First-principles data

Compound & Space group & Method & Result \\
\hline
TaAlB & #63 & r2SCAN & PDOS(E$_F$) of tantalum 5d orbitals per eV per atom of Ta 0.68; PDOS(E$_F$) of aluminum 3p orbitals per eV per atom of Al 0.15; PDOS(E$_F$) of boron 2p orbitals per eV per atom of B 0.074 \\
La$_4$BiSe$_2$S & #74 & r2SCAN+rVV10 & mean atomic volume 29.5 Å3/atom \\
C$_7$H$_7$N$_3$O$_6$ & #2 & r2SCAN & r²SCAN energy gap without spin-orbit interaction 2.47 eV \\
ScCo$_2$Ge$_2$ & #139 & r2SCAN & unscreened Drude plasma frequency ħω_p 3.14 eV; lowest-energy plasmon 17.54 eV; quasi-static Q$_{LSPR}$ (−ε$_1$/ε$_2$) at 633 nm 0.01; percentage of solar radiation absorbed by an opaque slab 47 %; fraction of daylight transmitted by a 10-nm-thick film 36 %; width of the hyperbolic frequency range 0.00 eV \\